Simulation summary

Task: estimate the ωB97M-V//ωB97X-D3(BJ) result for gaseous Ru(CO)3(NCMe) (name: (acetonitrile)tricarbonylruthenium) (remark: not checked against measurements).
Answer: anion vertical detachment energy (after anion rearrangement) 1.81 eV

Q: What does PBE0-D3(BJ)//ωB97X-D3(BJ) give for gaseous CoCp(CO)(NMe3) (name: carbonyl(cyclopentadienyl)(trimethylamine)cobalt) (remark: not checked against measurements)?
A: The negative-ion vertical detachment energy (ion made up of loosely held fragments) is 1.37 eV.

Q: What does r²SCAN-D4//ωB97X-D3(BJ) give for gaseous CoCp(CO)(CNMe) (name: carbonyl(cyclopentadienyl)(methyl isocyanide)cobalt) (remark: not checked against measurements)?
A: The vertical detachment energy of the anion is 1.16 eV.

Q: What does CCSD(T)//ωB97X-D3(BJ) give for gaseous MoCp(NO) (name: (cyclopentadienyl)(nitrosyl)molybdenum) (remark: not checked against measurements)?
A: The vertical detachment energy of the anion is 1.85 eV.

Q: What does r²SCAN-D4//ωB97X-D3(BJ) give for gaseous IrF2 (name: iridium difluoride) (remark: not checked against measurements; includes a large, rough spin-orbit shift; this method's vertical and adiabatic electronic energies are in an impossible order, so at least one is poor)?
A: The vertical detachment energy of the anion is 2.57 eV.

Task: estimate the r²SCAN-D4//ωB97X-D3(BJ) result for gaseous VCpF (name: (cyclopentadienyl)fluorovanadium) (remark: not checked against measurements; a ground state's spin is unsure; the ion is at best metastable).
Answer: vertical detachment energy of the anion 0.47 eV

Q: What does B2GP-PLYP-D3(BJ)//ωB97X-D3(BJ) give for gaseous Co(CF3)(CO)3 (name: tricarbonyl(trifluoromethyl)cobalt) (remark: not checked against measurements; spin-contaminated)?
A: The vertical detachment energy of the anion is 2.59 eV.